DFT results

LAK on r2SCAN geometries gives an O atom (bonded to 3 Zn; 2.81 Å from the defect) at an O vacancy with two H 4.1 and 4.2 Å away (charge 0; as two H on metals; the missing O was bonded to 4 In; the metals nearest to the vacant site are In at 2.3 Å, In at 2.6 Å, In at 2.6 Å, In at 2.8 Å and Zn at 3.0 Å) in amorphous In-Zn oxide (In:Zn = 1:2) (remark: such values missed their lab check; a learned potential made the glass) a ¹⁷O quadrupole coupling C_Q (eQV_zz/h) of 3.42 MHz.
DFT-r2SCAN predicts that an O atom (bonded to 3 In and 1 Ga; 3.87 Å from the defect) at interstitial H (charge -1; as a hydroxyl; nearest metals In at 2.6 Å, Ga at 2.7 Å, In at 2.8 Å, Ga at 2.8 Å and In at 2.8 Å) in amorphous phase of In-Ga-Zn-O with 2:2:1 cation stoichiometry (remark: such values missed their lab check; a learned potential made the glass; metals trap two of the electrons, and in HSE06 such forms are almost never as stable as charge +1; includes a lasting rearrangement of the glass) has a ¹⁷O quadrupole coupling C_Q (eQV_zz/h) of 2.87 MHz and an asymmetry ηQ of the quadrupole coupling tensor of 0.78.
HSE06 on r2SCAN geometries gives an O atom (bonded to 2 In and 2 Ga; 3.42 Å from the defect) at interstitial H (charge -1; as a hydroxyl; nearest metals In at 2.4 Å, In at 2.5 Å, In at 2.5 Å, In at 2.9 Å and Ga at 3.2 Å) in a-InGaO (In:Ga = 2:1) (remark: such values missed their lab check; a learned potential made the glass; it may ionize in a larger cell; metals trap two of the electrons, and in HSE06 such forms are almost never as stable as charge +1; includes a lasting rearrangement of the glass) a ¹⁷O quadrupole coupling C_Q (eQV_zz/h) of -2.22 MHz.
HSE06 on r2SCAN geometries gives an O atom (bonded to 2 In and 2 Zn; 3.30 Å from the defect) at interstitial H (charge -1; as a hydroxyl; nearest metals Zn at 2.3 Å, In at 2.6 Å, Ga at 2.8 Å, In at 2.9 Å and Zn at 3.0 Å) in amorphous In-Ga-Zn oxide (In:Ga:Zn = 5:1:3) (remark: such values missed their lab check; a learned potential made the glass; it may ionize in a larger cell; metals trap two of the electrons, and in HSE06 such forms are almost never as stable as charge +1) a ¹⁷O quadrupole coupling C_Q (eQV_zz/h) of -2.36 MHz.